DFT results

HSE gives the (110) facet of HfTaC₂ (P4/nmm) (11.3 Å film) a vacuum work function of 3.41 eV.

GGA-PBEsol predicts that the (112̄0) facet of IrAg₂CuAl₄ (P3m1) (10.5 Å film) (remark: doubtful: the cells may differ in a second way, such as a distortion that only some of them made, so their differences needn't come from the stated change) has a vacuum work function of 4.65 eV.

GGA-PBEsol gives the (112̄0) facet of RhCo₂Al₄ (R3̄m) (10.2 Å film) a vacuum work function of 4.79 eV.

r2SCAN+D3(BJ) predicts that the (001) surface of Sc2NO (C2/c) (6.7 Å film) has a vacuum work function of 1.84 eV.

HSE predicts that a (100) film of NbMo2Al8 (about 14 Å thick (on the ordered crystal's own axes), with Co for the outermost Al) has a vacuum work function of 4.63 eV.

BEEF-vdW predicts that the (010) facet of In₅Ge (Cmmm) (8.2 Å film) has a vacuum work function of 4.03 eV.

LDA gives the (010) facet of NpPt (Cmcm) (10.3 Å film) a vacuum work function of 3.33 eV.

r²SCAN predicts that an iodine-for-selenium substitution (6-fold site) in a sheet of Bi₂Se₂Te (1 in 14) (remark: doubtful) has a vacuum work function of 4.01 eV.

HSE12s predicts that the (110) facet of Ti₂ZnO (Cmcm) (8.7 Å film) has a vacuum work function of 3.05 eV.

r2SCAN+D3(BJ)-ATM gives the (101) facet of Ba₄Sr₄Ca₅ (I4/m) (16.5 Å film) a vacuum work function of 2.56 eV.

GGA-PBEsol predicts that the (101̄0) facet of Zr₃MnAl₃Si₂ (P6̄2m) (22.7 Å film) has a vacuum work function of 3.69 eV.

vdW-DF gives the (10-11) surface of Ir4Ni (R-3m) (7.0 Å film) a vacuum work function of 5.00 eV.

HSE gives the (112̄0) facet of Ti₂CSb (P6₃/mmc) (8.0 Å film) a vacuum work function of 4.17 eV.

HSE gives the (100) facet of BaMg₂PtAu (I4mm) (4.4 Å film) a vacuum work function of 2.83 eV.

r²SCAN predicts that the (010) facet of TiPtSi₂ (Pmn2₁) (11.1 Å film) has a vacuum work function of 3.97 eV.

r²SCAN predicts that a (001) surface slab of NiAu₂Zn₂ (about 11 Å thick (on the ordered crystal's own axes)) has a vacuum work function of 4.40 eV.

LDA+SOC predicts that a sheet of Nb3VTe8 (R-3m) (1 layer) (remark: not the ground state) has a vacuum work function of 4.84 eV.

optB88-vdW predicts that the (0001) facet of D019 Ni₃In (10.4 Å film) has a vacuum work function of 4.73 eV.

HSE gives the (100) surface of LaPt2Ge (Pnma) (7.6 Å film) a vacuum work function of 4.53 eV.

r2SCAN+SOC predicts that the (100) surface of Pt2CuZn (I4/mmm) (9.9 Å film) has a vacuum work function of 4.99 eV.

HSE predicts that a (100) film of W2Pt4Ni3 (about 8 Å thick (on the ordered crystal's own axes), with Pd for the outermost Ni) has a vacuum work function of 4.25 eV.

LDA gives the (110) facet of Y₅Bi₄S (I4/m) (13.6 Å film) a vacuum work function of 4.19 eV.

HSE predicts that a neutral sulfur vacancy defect (site 1 of 3) in a sheet of Nb₂RhS₆ (45-atom cell) (remark: doubtful) has a vacuum work function of 6.01 eV.

r²SCAN predicts that a (11-20) film of Ca2Mg2Cu (about 8 Å thick (on the ordered crystal's own axes), with Li for the outermost Ca) has a vacuum work function of 3.42 eV.

r2SCAN-L gives the (11-20) surface of ScCo2ZnGe2 (P-3m1) (7.9 Å film) a vacuum work function of 4.43 eV.

r²SCAN gives the (100) facet of Au₂CuSn₃ (C2/m) (19.5 Å film) a vacuum work function of 4.61 eV.

LDA gives the (110) facet of Hf₅Zn (P4/mmm) (6.7 Å film) (remark: doubtful) a vacuum work function of 3.68 eV.

GGA-PBEsol predicts that neutral antisite zirconium on the vanadium sublattice in a sheet of Zr₂VSe₆ (36-atom cell) has a vacuum work function of 5.46 eV.

r2SCAN+rVV10 gives the (101) facet of Ni₄Au₃ (I4/mmm) (8.2 Å film) a vacuum work function of 4.92 eV.

LDA predicts that the (110) facet of CaZnIn₄ (Cmcm) (8.6 Å film) has a vacuum work function of 3.55 eV.

r2SCAN+SOC predicts that the (100) facet of BaMg₂AuAg (I4mm) (4.5 Å film) has a vacuum work function of 2.83 eV.

r²SCAN gives the (100) facet of LaAg₂SnGe (I4mm) (8.8 Å film) a vacuum work function of 3.55 eV.